First-principles data

1. adlayer of IrCp on Ir(211), 1.09 nm² cell: rev-vdW-DF2 (remark: not checked against measurements; at best metastable in rev-vdW-DF2; a forced packing, past saturation) average formation energy per adsorbate with respect to solid Ir, CH4 gas and H2 gas, 4.6 adsorbates/nm² 5.33 eV
2. gas-phase reaction Ir(Me-amd)(cod) → Ir(cod) + Me-amd, Me-amd: N,N'-dimethylacetamidinato, cod: 1,5-cyclooctadiene: r2SCAN-D4//PBE0-D3(BJ) (remark: not checked against measurements) enthalpy of bond dissociation at 298 K 443.7 kJ mol⁻¹